{"compound": "In2S3", "space_group": "R-3c", "system": "at 300 K", "method": "r2SCAN", "median free path (heat carriers) [nm]": 61, "median speed (heat carriers) [km/s]": 2.4, "median lifetime (heat carriers) [ps]": 19}